Compound & Symmetry & Case & Method & Remark & Result \\
\hline
O5 S1 W2 & P4mm & - & revTPSS & - & computed band gap E_g 0.58 eV \\
hexagonal YSi₂ & - & Ag-for-Y substitution, substituted fraction x = 1/8 & AM05 & - & DOS near E_F (about ±0.4 eV) 0.483 states/eV per atom \\
Ag2 Au6 Zn3 & C2/m & (100)-oriented surface, 13.9 Å thin film & r2SCAN+SOC & - & DOS near E_F (about ±0.2 eV) 0.309 states/eV per atom \\
Al3 Ru2 & I4/mmm & - & HISS & - & DOS near E_F (about ±0.4 eV) 0.175 states/eV per atom \\
ScFe2Al4 & I4/mmm & Ge substituting for Al, 1 in 16 & r²SCAN & - & substitutional energy 0.23 eV \\
Ca4 Mg1 & P4̄2₁c & - & HSE06 & - & computed band gap E_g 0.00 eV \\
Al3 Cu2 Ta3 & P3m1 & (112̄0)-oriented surface, 10.9 Å thin film & r²SCAN & - & surface energy σ 1.80 J/m2 \\
Au3 La1 Sr1 & Cmcm & - & HSEsol & - & computed band gap E_g 0.00 eV \\
CrPd3Au & C2/c & (001) surface, 6.8 Å film & r²SCAN & not the ground state & net magnetic moment μ 0.79 μB/atom \\
HgB2C8N8 & P-3m1 & neutral B vacancy, 38-atom cell & LDA & doubtful: the run may have ended in a false, metastable or unconverged electronic or spin state & computed energy gap between occupied and unoccupied states 0.000 eV \\
Al3 Ru5 Ti2 & P2/m & (110)-oriented surface, 5.5 Å thin film & PET-OMat-S (machine-learned potential) & - & surface energy σ 2.56 J/m2 \\
Ir2 Lu5 & C2/c & (110)-oriented surface, 11.6 Å thin film & vdW-DF2 & - & work function Φ 3.50 eV \\
Ge2 Ti2 W1 & P4/mbm & neutral Ti vacancy, 30 atoms per supercell & HSE06 & - & DOS near E_F (about ±0.4 eV) 0.352 states/eV per atom \\
Cu3 Ru1 Y4 & - & (110)-oriented slab, thickness ~7 Å, Zn replacing the outermost Cu atoms & EV93 & - & computed band gap E_g 0.00 eV \\
Ti2Nb2GaC3 & P63/mmc & Mn substituting for Ti, 8.33% Mn & r²SCAN & - & unit-cell edge length a 3.119 Å; c-axis lattice parameter 23.49 Å; mean distance between the dopant and its 3 nearest neighbours 2.070 Å; change in average atomic volume -0.543 % \\
IrO2 & Pa-3 & Br substituting for O, 1 in 16 & PBEsol & - & DOS near E_F (about ±0.4 eV) 0.624 states/eV per atom \\
Ge1 Nb2 Ni2 Si1 & Pmc2₁ & (110)-oriented surface, 9.8 Å thin film & PBEsol & - & work function Φ 3.75 eV \\
IrRh3 & I4/mmm & Mn substituting for Rh (site 1 of 2), 1 in 24 & PBEsol & doubtful & net μ_spin per cell 3.123 μ_B \\
Cu2 O2 Sc1 Se2 Y1 & P4mm & - & SevenNet-0 (machine-learned potential) & - & cell volume per atom 15.8 Å3/atom \\
Fe6Ga2B & P31m & neutral Fe vacancy (9-fold site), 27-atom cell & r²SCAN & - & DOS near E_F (about ±0.4 eV) 0.470 states/eV per atom; degree of spin polarisation around E_F -51.88 %; net μ_spin per cell 42.44 μ_B; maximum local spin moment 2.765 μ_B \\
Ir1 Mg1 Sc2 & P4/mmm & (110)-oriented surface, 4.4 Å thin film & TM & - & computed band gap E_g 0.00 eV \\
Al3 Sc5 & P4/mmm & neutral interstitial He, 32 atoms per supercell & r2SCAN+rVV10 & - & DOS near E_F (about ±0.4 eV) 0.819 states/eV per atom \\
S4 Se3 Zn7 & Cm & Al-for-Zn substitution (site 4 of 7), substituted fraction x = 1/14 & r2SCAN+SOC & doubtful: the cell, or its vacuum, may be too small for this result & substitutional energy 1.39 eV \\
rutile GeO2 & P42/mnm & P substituting for Ge, 1 in 16 & LDA & - & substitutional energy 1.41 eV \\